Computed values

## strontium zinc silicide (SrZn3Si) (space group I4mm, No. 107)
BLYP results
remark: doubtful
DOS within ~0.2 eV of E_F: 0.316 states/eV per atom

## Al1 N2 Nb4 Si1 (space group P-6m2, No. 187)
rev-vdW-DF2 results
DOS within ~0.2 eV of E_F: 0.399 states/eV per atom

## Ag9Cu intermetallic (space group P4/mmm, No. 123)
MGGAC results
DOS within ~0.2 eV of E_F: 0.253 states/eV per atom

## Pd2CuSn4 intermetallic (space group R-3m, No. 166), -1.6% isotropic strain within the (10-10) plane
DFT-HSE06 results
DOS within ~0.2 eV of E_F: 0.297 states/eV per atom
strain energy E_s: 3.962 meV/atom
⟨σ_∥⟩ (tension positive): -1.793 GPa

## Se3 Sn1 Te1 Zr1 (space group P3m1, No. 156)
r2SCAN+rVV10 results
DOS within ~0.2 eV of E_F: 0.107 states/eV per atom

## rock salt HfN (space group Fm-3m, No. 225), [001]–[110] shear strain: +1.8%
DFT-HSE06 results
DOS within ~0.2 eV of E_F: 0.263 states/eV per atom
average band velocity magnitude at E_F: 12.36 10⁵ m/s
strain energy E_s: 1.184 meV/atom
shear stress: 2.069 GPa

## Heusler MnFe2Si
vdW-DF-cx results
DOS within ~0.2 eV of E_F: 1.014 states/eV per atom
average band velocity magnitude at E_F: 1.316 10⁵ m/s
spin polarisation in the vicinity of the Fermi level: 98.38 %
largest atomic spin magnetic moment: 2.431 μB

## Sr2MgAlIn2 intermetallic (space group Cm, No. 8)
DFT-PBEsol results
DOS within ~0.2 eV of E_F: 0.428 states/eV per atom

## NbW2Mo intermetallic (space group F-43m, No. 216)
HISS results
remark: doubtful
DOS within ~0.2 eV of E_F: 0.284 states/eV per atom

## HfCuSn intermetallic (space group P63mc, No. 186), uniaxial ε_[1-100] = +2%, ε_⊥ = 0
r2SCAN+SOC results
DOS within ~0.2 eV of E_F: 0.345 states/eV per atom

## rubidium vanadium telluride (RbVTe3) (space group C2221, No. 20)
TM results
DOS within ~0.2 eV of E_F: 0.271 states/eV per atom

## Co4PtAl5 intermetallic (space group P4/mmm, No. 123)
DFT-HSE06 results
DOS within ~0.2 eV of E_F: 0.130 states/eV per atom

## Mg3RhGa2 (space group Immm)
MS-PBEl results
DOS within ~0.2 eV of E_F: 0.467 states/eV per atom

## Se1 Si2 (space group Cmcm, No. 63), at a pressure of 2 GPa
r2SCAN+rVV10 results
DOS within ~0.2 eV of E_F: 0.025 states/eV per atom

## InMnP (space group P4/nmm)
DFT (LDA) results
DOS within ~0.2 eV of E_F: 0.818 states/eV per atom

## Ti2TaSi3 (space group P2/m)
DFT-HSE06 results
DOS within ~0.2 eV of E_F: 0.512 states/eV per atom

## Ta6NiPt3 intermetallic (space group Amm2, No. 38), +1.5% isotropic strain within the (100) plane
mBEEF results
DOS within ~0.2 eV of E_F: 0.741 states/eV per atom
strain energy E_s: 8.700 meV/atom
⟨σ_∥⟩ (tension positive): 5.640 GPa

## ZrIrAuAl intermetallic (space group F-43m, No. 216)
DFT (LDA) results
DOS within ~0.2 eV of E_F: 0.585 states/eV per atom
average band velocity magnitude at E_F: 4.719 10⁵ m/s

## Ba1 Ga2 In2 Sr1 Zn4 (space group Amm2, No. 38), in the BaSrMg4In2Ga2 lattice
DFT-r2SCAN results
DOS within ~0.2 eV of E_F: 0.314 states/eV per atom

## Hf2Sn intermetallic (space group Cmmm, No. 65), +2% isotropic strain within the (100) plane
DFT-HSE06 results
DOS within ~0.2 eV of E_F: 0.543 states/eV per atom
strain energy E_s: 7.031 meV/atom
⟨σ_∥⟩ (tension positive): 2.596 GPa

## HfZrIn intermetallic (space group P4/nmm, No. 129)
r2SCAN+SOC results
DOS within ~0.2 eV of E_F: 0.833 states/eV per atom

## Nb4Mo3Ru intermetallic (space group Pmmm, No. 47)
DFT-PBEsol results
DOS within ~0.2 eV of E_F: 0.583 states/eV per atom
modulus of rigidity (Hill average): 98.77 GPa
VRH-averaged elastic modulus E: 260.5 GPa
Voigt-Reuss-Hill Poisson ratio ν_VRH: 0.319
longitudinal acoustic velocity (polycrystalline average): 6.151 km/s
speed of sound (shear waves, polycrystal): 3.171 km/s

## As2 Ge1 Sn1 (space group I-42d, No. 122)
DFT (LDA) results
DOS within ~0.2 eV of E_F: 0.341 states/eV per atom

## C1 Ge3 Pb1 Si3 (space group Pmm2, No. 25), +3.6% isotropic strain within the (100) plane
GFN1-xTB (tight binding) results
DOS within ~0.2 eV of E_F: 0.037 states/eV per atom
strain energy E_s: 24.54 meV/atom
⟨σ_∥⟩ (tension positive): 4.725 GPa